First-principles data

| Crystal | Symmetry | System | Method | Remark | Result |
|---|---|---|---|---|---|
| Na4CuNCl2 | Immm, orthorhombic | - | HSE06 hybrid DFT | doubtful: it includes the strain energy of another functional's geometry | formation energy -0.92 eV per atom |
| In2Al2AsBi3 | P3m1, trigonal | - | DFT (PBEsol) | - | shear modulus (Hill average) 19.07 GPa; Young's modulus (Hill average) 49.86 GPa; elastic constant C11 69.78 GPa; elastic constant C12 33.71 GPa; elastic constant C13 23.63 GPa; elastic constant C33 87.03 GPa |
| SrZrPd2 | P4/mmm, tetragonal | - | PET-OMAD-S (machine-learned potential) | without LO-TO splitting | highest zone-center phonon 175 cm⁻¹ |
| Sc4N2SbTe | P-6m2, hexagonal | - | DFT (PBEsol) | - | volume 16.5 Å³ per atom |
| ordered Hg0.5Cd0.5Se0.25Te0.75 | Fmm2, orthorhombic | - | evGW0@r²SCAN | - | theoretical band gap 0.48 eV |
| Ba2GeTe4 | P21/m | - | rSCAN | doubtful: it includes the strain energy of another functional's geometry | formation energy -1.22 eV per atom |
| HfZrMoRh | F-43m, cubic | - | r2SCAN meta-GGA | - | density 11.03 g/cm³; mean distance to the nearest neighbour 2.840 Å; lattice constant a 6.559 Å; mean distance from the Rh site to its 8 nearest neighbours 2.840 Å |
| Sr2Cu2Ga | Immm | - | DFT (PBEsol) | - | bulk modulus 35 GPa |
| Ti2WPd3Ge3 | Amm2, orthorhombic | - | PET-OMAD-S (machine-learned potential) | - | formation energy -0.51 eV per atom |
| Nb2TiSnS8 | P-1, triclinic | -1.5% axial strain in the [001] direction | mTASK | - | density of states within about 0.4 eV of the Fermi level 0.389 states/eV per atom |
| AgPCO | P2_1/m, monoclinic | - | DFT-LDA | - | hole mass (harmonic mean over directions) 0.398 m_e; shear modulus (Hill average) 6.75 GPa; Young's modulus (Hill average) 17.67 GPa; Poisson's ratio (Hill average) 0.310 |
| Hf2Ru | I4/mmm | on the lattice of Ti2Ru | r2SCAN meta-GGA | - | phonon-limited resistivity at 300 K 10.6 μΩ cm |
| ordered PbS0.2Se0.8 | C2/m, monoclinic | - | DFT (PBEsol) | - | lowest optical phonon at the zone centre (negative if imaginary) 40.23 cm⁻¹; mean lattice thermal conductivity at 300 K 1.621 W/(m K); mean lattice thermal conductivity at 300 K with a single isotope of each element 1.625 W/(m K) |
| LiLa2CuO2S2 | P-4m2, tetragonal | under biaxial strain of -0.8% in the (100) plane | r²SCAN+D4 | - | static dielectric constant 17.3 |
| ordered Mg0.5Hg0.25Zn0.25Se | P-4m2, tetragonal | - | BEEF-vdW | without LO-TO splitting | highest zone-center phonon 303 cm⁻¹ |
| PtRh2Al4 | Cmmm, orthorhombic | - | rSCAN | doubtful: it includes the strain energy of another functional's geometry | formation energy -1.03 eV per atom |
| GaBP2 | Cm, monoclinic | - | DFT (PBEsol) | - | hole mass (harmonic mean over directions) 0.336 m_e; shear modulus (Hill average) 82.18 GPa; Young's modulus (Hill average) 199.1 GPa; highest zone-centre vibration of the computed cell 710.8 cm⁻¹; energy of mixing from BP and GaP in the P63mc structure 218.7 meV/atom; Poisson's ratio (Hill average) 0.211 |
| Cs2MnCl4Br2 | I4/mmm, tetragonal | - | DFT (PBEsol) | - | magnetic moment 0.33 μB per atom |
| BaCdPt2O6 | Amm2 | - | DFT (PBEsol) | doubtful | mean electronic relative permittivity 9.344; long-wavelength refractive index (mean over directions) 3.057 |
| Ir3Cu | P4/mmm, tetragonal | - | HSE06 hybrid DFT | - | formation energy 0.10 eV per atom |
| RbFeS2 | C2/c, monoclinic | in the RbFeSe2 lattice | r²SCAN+rVV10 | - | magnetic moment 0.00 μB per atom |
| InGa5Sb6 | R3 | - | PET-MAD-S 1.6 (machine-learned potential) | - | lowest optical phonon at the zone centre (negative if imaginary) 45.31 cm⁻¹ |
| La6As2SbBi3 | C2/m, monoclinic | - | DFT (PBEsol) | - | volume 32.6 Å³ per atom |
| SrAs2Se3S | P1, triclinic | - | r2SCAN meta-GGA | - | mean distance from Se to its nearest neighbour 2.410 Å |